With r2SCAN, we obtain for Gd₃OsAl₃Ge₂ (space group P-62m) an electron occupation of the 5d subshell per gadolinium atom of 2.2, an occupied Gd 5d band centre relative to EF of -2.54 eV, an electron occupation of the 4f subshell per gadolinium atom of 7.0, an occupied Gd 4f band centre relative to EF of -5.09 eV, an electron occupation of the 5d subshell per osmium atom of 7.2 and an occupied Os 5d band centre relative to EF of -2.12 eV.